DFT-r2SCAN gives the (11-20) surface of Mg2HgZnS4 (space group P3m1) (6.0 Å film) a surface energy of 0.51 J/m². optB86b-vdW predicts that the (100) facet of CaNiRuGe2 (space group I-4m2) (t_film = 4.0 Å) (remark: doubtful: it includes the strain energy of another functional's geometry) has a surface energy of 1.57 J/m². SCAN gives Sc2Te3 (space group R-3c) (remark: doubtful: it includes the strain energy of another functional's geometry) a formation energy of -1.34 eV per atom. DFT-PBEsol gives neutral H in an interstitial position (H_i) in MgGeP2O8 (space group C2/m) (pure-element reservoirs, 48-atom supercell) a formation energy of 1.27 eV.